DFT results

DFT-LDA gives AgIn2AsS2 (space group No. 119) a bulk modulus B of 66 GPa. HSE06 hybrid DFT predicts that L12-ordered Ni3Co has a density of states within about 0.2 eV of the Fermi energy of 0.750 states/eV per atom, a degree of spin polarisation around EF of -75.61 % and a largest single-site spin moment (m_max) of 2.135 μB. In the lab, Ni3Co (Fm-3m) shows an ordered moment of 1.9 μB (for Co, neutron diffraction).